Simulation summary

* tetragonal AcCRh in P4₂/mmc: PBEsol resistivity of a square wire of width 8 nm at 300 K 17.9 μΩ-cm
* hexagonal B₄P₃TiV₄ in P6̄m2: PBEsol resistivity of a square wire of width 8 nm at 300 K 33.1 μΩ-cm
* rhombohedral Al₅HLi₂ in R3̄m: PBEsol resistivity of a square wire of width 8 nm at 300 K 13.2 μΩ-cm
* hexagonal In₄NaYb in P6̄m2: PBEsol resistivity of a square wire of width 8 nm at 300 K 36.8 μΩ-cm